When the gas-phase reaction AlH2(N(CH3)2) → AlH2(CH3NCH2) + H is calculated with a collision-limit estimate on CCSD(T)//PBE0-D3(BJ) with Lindemann falloff (remark: not checked against measurements), the log10 of an upper bound on the rate constant in s⁻¹ (300 °C, in 100 Pa of N2) is -17.3.